Compound  Space group  System  Method  Remark  Result
trigonal CdZn2S2Te (11-20) surface  P3m1  6.1 Å film  SG4  doubtful: it includes the strain energy of another functional's geometry  surface energy 0.32 J/m2
cubic RuCoCuAl  F-43m  -  DFT (PBEsol)  -  lowest optical phonon at the zone centre (negative if imaginary) 178.7 cm⁻¹
cubic PdAu7  Fm-3m  -  MACE-MPA-0 (machine-learned potential)  -  bulk modulus 140 GPa
orthorhombic SrPd4Si  Pmma  point defect V_Pd× (site 1 of 3), 24-atom cell  hybrid DFT (HSE06)  -  density of states within about 0.4 eV of the Fermi level 0.268 states/eV per atom